1. the reaction C2H5* → CH3CH* + H* on Ru(10-11): harmonic transition-state theory on r2SCAN+rVV10//rev-vdW-DF2 (remark: the same calculation in rev-vdW-DF2 missed its lab check on barriers) base-10 logarithm of the forward reaction rate constant in s⁻¹ at 200 °C 11.3, base-10 logarithm of the forward reaction rate constant in s⁻¹ at 300 °C 11.6, base-10 logarithm of the forward reaction rate constant in s⁻¹ at 400 °C 11.9, log10 kb (s⁻¹ per site, unit coverages) at 300 °C 5.5
2. MoO2Br2* → MoO2Br* + Br* on Mo(110) precovered with 10.7 H/nm², cell cross-section 1.12 nm^2: harmonic transition-state theory on rev-vdW-DF2 (remark: this method missed its lab check on clean surfaces' barriers; it may split as it lands; the layer rearranges into a higher form than its reference, and a lower one may exist; may be too fast, as any rise to the separated fragments isn't counted) base-10 logarithm of the forward reaction rate constant in s⁻¹ at 200 °C 10.5, base-10 logarithm of the forward reaction rate constant in s⁻¹ at 300 °C 10.9, base-10 logarithm of the forward reaction rate constant in s⁻¹ at 400 °C 11.2